Computed values

mBEEF predicts that CuCo3W2 (No. 166) has a density of states within about 0.2 eV of the Fermi level of 0.839 states/eV per atom, a spin polarisation near the Fermi level of -2.00 % and a largest spin moment on one atom of 1.716 μB.
HSE06 gives ScYSb (No. 129) a calculated band gap of 0.00 eV.